{"formula": "PtV5C2", "sg": "Immm, no. 71", "xc": "HSE", "theoretical electronic band gap [eV]": 0.0}
{"formula": "ordered Cd0.4Hg0.4Zn0.2Se0.8S0.2", "sg": "Cm, no. 8", "xc": "PBEsol+D3", "remark": "doubtful: it includes the strain energy of another functional's geometry", "E_mix (ref. Cd2Hg2ZnS5 and Cd2Hg2ZnSe5, both Cm) [meV atom⁻¹]": 1.769}
{"formula": "SnZnAgCuS4", "sg": "P21, no. 4", "xc": "GGA-PBEsol", "formation energy per atom [eV per atom]": -0.4}
{"formula": "Sn3Nb2S6Se4", "sg": "Cm, no. 8", "case": "nanosheet, 1L nanosheet", "xc": "MACE-MPA-0+D3(BJ) (machine-learned potential)", "cleavage energy [J m-2]": 0.4}
{"formula": "NiVSi(010)", "sg": "Pnma, no. 62", "case": "5.3 Å slab", "xc": "r²SCAN", "remark": "doubtful", "surface formation energy [J m-2]": 2.5}
{"formula": "Al7Fe5La", "sg": "C2, no. 5", "xc": "PBEsol+DMFT", "largest lasting magnetic moment of any d shell in the paramagnetic regime [Bohr magnetons]": 1.578, "highest instantaneous on-site magnetic moment of the d electrons [Bohr magnetons]": 2.214}
{"formula": "Ti4AuC2As", "sg": "P-6m2", "case": "Li substituting for Au, 1 in 4", "xc": "rMS-RPBEl", "remark": "doubtful: it includes the strain energy of another functional's geometry", "substitutional energy [eV]": 1.0}
{"formula": "Ta5Nb2Ni6", "sg": "R-3m", "case": "(10-11) surface, 8.3 Å film", "xc": "PET-OMat-S (machine-learned potential)", "surface formation energy [J m-2]": 2.6}
{"formula": "ZrAu2Al", "sg": "Fm-3m", "case": "(110) surface, 4.6 Å film", "xc": "r²SCAN", "mean nearest-neighbor separation [Å]": 2.786, "slab thickness between the outermost nuclei [Å]": 2.721, "minimum interatomic distance [Å]": 2.734}
{"formula": "SmScO3", "sg": "Pnma", "xc": "r²SCAN", "formation energy per atom [eV per atom]": -3.7}
{"formula": "Ta2Ti3Ge3", "sg": "P63/mcm, no. 193", "case": "neutral titanium vacancy (V(Ti)), 32-atom cell, chemical potentials of the pure elements", "xc": "r²SCAN", "energy of formation [eV]": 2.6}
{"formula": "NiCu2Co2", "sg": "C2/m, no. 12", "xc": "EAM (force field)", "volume [Å³/atom]": 11}
{"formula": "Sc2Zn2Sn", "case": "(100) film, about 10 Å thick (on the ordered crystal's own axes), with Lu for the outermost Sc", "xc": "HSE", "WF [eV]": 3.4}
{"formula": "In4Se3S", "case": "sheet", "xc": "r²SCAN", "remark": "doubtful", "directional harmonic mean hole mass ⟨1/m_h*⟩⁻¹ [m0]": 3.924}
{"formula": "chalcopyrite zinc silicon arsenide", "case": "cobalt on the zinc site (Co(Zn)), 1/8 substitution", "xc": "vdW-DF", "theoretical ε(lowest unoccupied) − ε(highest occupied) [eV]": 0.161}
{"formula": "Ni3PdN", "sg": "C2/m, no. 12", "case": "neutral nitrogen vacancy (V(N)), 30-atom supercell", "xc": "HSE", "density of states within about 0.4 eV of the Fermi energy [states/eV per atom]": 0.580}
{"formula": "SnZnFeO4", "sg": "Imma, no. 74", "case": "neutral hydrogen at an interstitial site (H(i)), 28-atom cell, chemical potentials of the pure elements", "xc": "HSE", "remark": "doubtful: it includes the strain energy of another functional's geometry", "energy of formation [eV]": 2.0}
{"formula": "Li2LaAlO4", "sg": "I-42m", "case": "Zn substituting for Li, 1 in 8", "xc": "GGA-PBEsol", "theoretical largest energy gap near the Fermi level [eV]": 3.689, "theoretical ε(lowest unoccupied) − ε(highest occupied) [eV]": 0.000}
{"formula": "WMo2CrN4", "sg": "P3m1", "case": "C substituting for N (site 5 of 8), 12.5% C", "xc": "PBEsol+DMFT", "largest lasting magnetic moment of any d shell in the paramagnetic regime [Bohr magnetons]": 0.469, "highest instantaneous on-site magnetic moment of the d electrons [Bohr magnetons]": 1.981}
{"formula": "cubic GaMo4Se8", "xc": "r2SCAN+rVV10", "density of states within about 0.4 eV of the Fermi energy [states/eV per atom]": 0.464, "spin polarization around the Fermi energy [%]": -28.52, "highest spin magnetic moment among all atomic sites [Bohr magnetons]": 0.206}
{"formula": "ScCu4P2", "sg": "P42/mnm", "xc": "HSE", "density of states within about 0.4 eV of the Fermi energy [states/eV per atom]": 0.193}
{"formula": "hexagonal InGaO3", "sg": "P63/mmc", "case": "Cr substituting for Ga, 1 in 6", "xc": "GGA-PBEsol", "total spin moment per cell [Bohr magnetons]": 2.938, "highest spin magnetic moment among all atomic sites [Bohr magnetons]": 2.337}
{"formula": "Al3FeMn2", "sg": "P4/mmm, no. 123", "xc": "HSE", "remark": "doubtful: it includes the strain energy of another functional's geometry", "formation energy per atom [eV per atom]": 0.1}
{"formula": "AgGaTe2 (silver gallium telluride)", "sg": "R3m, no. 160", "case": "neutral tellurium vacancy (V(Te)) (next to 1 Ag and 3 Ga), 28-atom cell, chemical potentials of the pure elements", "xc": "MACE-MPA-0 (machine-learned potential)", "energy of formation [eV]": 1.9}